{"formula": "zinc-blende GeSi", "sg": "No. 216", "case": "temperature: 800", "xc": "Boltzmann equation in the hybrid HSE06", "average lattice thermal conductivity at 800 K from the Boltzmann transport equation (HSE06) [W/m·K]": 45.81, "lowest directional lattice thermal conductivity at 800 K from the Boltzmann transport equation with HSE06 [W/m·K]": 45.81, "lattice thermal conductivity anisotropy ratio κ_max/κ_min at 800 K (BTE, HSE06)": 1.00, "average phonon broadening relative to mode frequency at 800 K from the BTE with the HSE06 hybrid functional [%]": 0.63}
{"formula": "filled skutterudite KCo4Sb12", "case": "(301) surface plane, NSP calculation", "xc": "GGA-PBEsol", "specific surface energy [J/m2]": 1.0}